DFT results

in-plane Ag diffusion in the Σ5 (310)/[001] symmetric tilt GB of BCC Mo was studied in RPBE (remark: the same calculation in r2SCAN missed its lab check), where its segregation energy from its most stable site in bulk Mo (negative if bound) equals -0.69 eV.